Computed values

Formula; Symmetry; System; Functional; Lowest optical phonon at the zone centre (negative if imaginary) [cm⁻¹]
Ni-Au-Sn compound Ni5AuSn6; R-3; under biaxial strain of -0.75% in the (0001) plane; DFT-r2SCAN; 70.11